Calculated properties

With GGA-PBE, we obtain for Hf3O8W (space group P1, #1) an avg. distance from W to its 7 NNs of 2.107 Å.